At the PET-MAD-S 1.6 (machine-learned potential) level, Al₁₀W₃TaTi₂ (space group P4mm) shows a wavenumber of the lowest-lying optical phonon at the Brillouin zone centre (negative if imaginary) of 61.64 cm^-1. According to GFN1-xTB (tight binding), ordered In₀.₅Ga₀.₅P (space group P3m1) ([11-20], [1-100] shear strain component = +4.5%) has a wavenumber of the lowest-lying optical phonon at the Brillouin zone centre (negative if imaginary) of 53.24 cm^-1. According to PET-OMat-S (machine-learned potential), WCd₂GeO₆ (space group R3) has a wavenumber of the lowest-lying optical phonon at the Brillouin zone centre (negative if imaginary) of 70.33 cm^-1. At the PET-OMat-S (machine-learned potential) level, Ta3WMo3 (space group R3m) shows a wavenumber of the lowest-lying optical phonon at the Brillouin zone centre (negative if imaginary) of 123.1 cm^-1. According to GGA-PBE, V2CN (space group P4/mmm) (-1.6% biaxial strain in the (110) plane) has a wavenumber of the lowest-lying optical phonon at the Brillouin zone centre (negative if imaginary) of 178.0 cm^-1. At the GGA-PBE level, SiGe (space group Pmma) (+2.4% uniaxial strain along [001]) shows a wavenumber of the lowest-lying optical phonon at the Brillouin zone centre (negative if imaginary) of 101.6 cm^-1. At the GFN1-xTB (tight binding) level, a 2D form of ordered WSe₁.₅S₀.₅ shows a wavenumber of the lowest-lying optical phonon at the Brillouin zone centre (negative if imaginary) of 90.17 cm^-1. According to GGA-PBEsol, TiSiO₄ (space group Cmmm) (-0.75% (001) biaxial strain) has a wavenumber of the lowest-lying optical phonon at the Brillouin zone centre (negative if imaginary) of 110.3 cm^-1. At the GGA-PBEsol level, ordered Ge₀.₂₅Si₀.₇₅ (space group Pm) shows a wavenumber of the lowest-lying optical phonon at the Brillouin zone centre (negative if imaginary) of 73.91 cm^-1. According to MACE-MPA-0 (machine-learned potential), YSc4AlN6 (space group P4mm) has a wavenumber of the lowest-lying optical phonon at the Brillouin zone centre (negative if imaginary) of -260.8 cm^-1. According to PET-OMAD-S (machine-learned potential), Al₂GaPAs₂ (space group I-4m2) has a wavenumber of the lowest-lying optical phonon at the Brillouin zone centre (negative if imaginary) of 76.05 cm^-1. At the GGA-PBEsol level, Sn₃SSe₂ (space group Immm) shows a wavenumber of the lowest-lying optical phonon at the Brillouin zone centre (negative if imaginary) of 22.44 cm^-1. At the PET-OMat-S+D3(BJ) (machine-learned potential) level, ordered In₀.₅Ga₀.₅S (space group P-6m2) shows a wavenumber of the lowest-lying optical phonon at the Brillouin zone centre (negative if imaginary) of 22.67 cm^-1. According to r2SCAN meta-GGA, PbSi₅N₈ (space group R-3m) has a wavenumber of the lowest-lying optical phonon at the Brillouin zone centre (negative if imaginary) of 127.5 cm^-1, a mean electronic dielectric constant ε∞ of 5.756 and a long-wavelength refractive index n∞ averaged over polarisation directions of 2.399. According to SevenNet-l3i5 (machine-learned potential), CuPt-ordered Ga2PAs (space group R3m) (on the lattice of Al2PAs) has a wavenumber of the lowest-lying optical phonon at the Brillouin zone centre (negative if imaginary) of 73.40 cm^-1. At the revPBE+D3(BJ) level, ordered InSb₀.₅As₀.₅ (space group P-4m2) shows a wavenumber of the lowest-lying optical phonon at the Brillouin zone centre (negative if imaginary) of 32.48 cm^-1.